Computed values

Zr2NbTe4 [C2/m]
functional: r²SCAN+rVV10
maximum ρλ over the transport axes: 89.7 ×10⁻¹⁶ Ω m²

V4W5Mo4 [C2/m]
functional: r2SCAN meta-GGA
maximum ρλ over the transport axes: 10.0 ×10⁻¹⁶ Ω m²

KCuAm2Se4 [Cmcm]
functional: r²SCAN+rVV10
maximum ρλ over the transport axes: 90.7 ×10⁻¹⁶ Ω m²
spin polarization of the current: 100 %

La4AsP2S [Imma]
functional: r²SCAN+rVV10
maximum ρλ over the transport axes: 30.5 ×10⁻¹⁶ Ω m²

Y3Pt2Si2 [Cmcm]
functional: r2SCAN meta-GGA
maximum ρλ over the transport axes: 57.4 ×10⁻¹⁶ Ω m²

Y2IrSn [P4/mmm]
functional: r2SCAN meta-GGA
maximum ρλ over the transport axes: 17.6 ×10⁻¹⁶ Ω m²

EuPd2Pt3 [P6/mmm]
functional: r2SCAN meta-GGA
maximum ρλ over the transport axes: 14.0 ×10⁻¹⁶ Ω m²

SrGa2Ge2 [Pnma]
functional: r2SCAN meta-GGA
maximum ρλ over the transport axes: 123 ×10⁻¹⁶ Ω m²

Y2GeSi2 [Immm]
functional: r2SCAN meta-GGA
maximum ρλ over the transport axes: 29.9 ×10⁻¹⁶ Ω m²

SrCuAs2 [I4/mmm]
functional: r2SCAN meta-GGA
maximum ρλ over the transport axes: 102 ×10⁻¹⁶ Ω m²

La3NiN [Pnma]
functional: r2SCAN meta-GGA
maximum ρλ over the transport axes: 38.4 ×10⁻¹⁶ Ω m²

LaAuIn2 [Cmcm]
functional: r2SCAN meta-GGA
maximum ρλ over the transport axes: 31.8 ×10⁻¹⁶ Ω m²